| Compound | Space group | System | Theory | Remark | Result |
|---|---|---|---|---|---|
| Ni5Al3 | Cmmm | Cl on Al's site, the 2b Al site, with the a axis shorter than b | r2SCAN meta-GGA | - | relaxation volume V_rel calculated with a supercell of 192 lattice sites 5.1 Å³; separation between the defect atom and its nearest Ni neighbour 2.21 Å; distance of the Cl defect atom from the centre of its site 0.33 Å; Q_Bader(Cl), defect atom -0.67 e |
| GaN(10-10) with all top-layer Ga and N atoms singly terminated by OH and H, respectively | - | etch step *Ga + *NH + HCl(g) + H2O(g) → *Ga-Cl + *NH-H + H2O(g) (HCl splitting its H-Cl bond over Ga and NH, with H2O as the proton's relay), 0.99 nm² slab model | HSE06-D3(BJ)//r2SCAN+rVV10 | - | calculated band gap of the thin slab before the reaction step, including surface states 3.84 eV; slab HOMO energy vs. vacuum before the reaction step -7.14 eV; energy of the lowest unoccupied state of the initial slab, referenced to vacuum -3.30 eV; calculated thin-slab band gap including surface states at the transition state 3.85 eV; calculated E_LUMO − E_HOMO of the reacted thin slab (surface states counted, any gas product removed) 3.83 eV; vacuum-aligned highest occupied level of the product slab, free of gaseous products -7.47 eV |
| fcc Cu | - | r²SCAN geometry | HSE06 hybrid DFT | - | ρ₀λ product (constant mean free path approximation) 6.58 ×10⁻¹⁶ Ω m² |
| the aqueous oxidation of the Si-Si bond of SiH3-SiH3 (a cluster model of silicon) by H2O2 with HCl | - | 3 further explicit waters, etchant at 1 mol/L, its parts already together, an alternative to the lowest path found, multistep oxidation | ωB97M-V/SMD//B3LYP-D4 | this method missed its lab check | effective activation Gibbs energy at 25 °C (maximum rise above the lowest preceding minimum, reactants included) 142.0 kJ/mol |
| CrB-type VB | Cmcm | - | HSE06 hybrid DFT | not checked against measurements | total Fermi surface area, summed over both spins 21.1 Å⁻²; average carrier speed at the Fermi level 5.68 ×10⁵ m/s; density of states at the Fermi level 0.219 states/(eV atom) |
| hydroxylated α-cristobalite SiO2(101) (single silanols, 4.9 OH/nm²) | - | O atom (in C4H11O2Si; bonded to H and Si; accepting an H bond from O, donating an H bond to O) of the adsorbed product of the step O-Si(nPr)(OMe)2* + H2O → O-Si(nPr)(OH)(OMe)* + MeOH (earlier: Si(nPr)(OMe)3 binds at O-H and loses OMe as MeOH), 0.61 nm⁻² coverage | r2SCAN ΔSCF on r2SCAN+rVV10 geometries | its lab check passed, but had no case like this; the product may have lower forms | O 1s BE (vs. E_vac of the adsorbate-free surface, one-point calibration to experiment) 538.33 eV; ΔE_B(O 1s) relative to the substrate line 0.35 eV; initial-state part of BE(O 1s) − BE(substrate O 1s) -0.02 eV; O 1s final-state shift vs. the substrate line 0.37 eV |
| Cl_O defect in a-In-Zn-O (In/Zn = 1/3) | - | - | HSE06 hybrid DFT | a learned potential made the glass; not checked against measurements; some sites trap no further electrons; some of its traps are shallow in r2SCAN, and may ionise in a larger cell | σ[ε(+1/-1)], site-to-site 0.40 eV |
| gaseous GeCp2⁺ | - | doublet, in loosely held pieces, cation of: bis(cyclopentadienyl)germanium | ωB97X-D3(BJ) | - | q_Hirshfeld(Ge) 0.42 e; Hirshfeld spin population on the Ge atom 0.03 |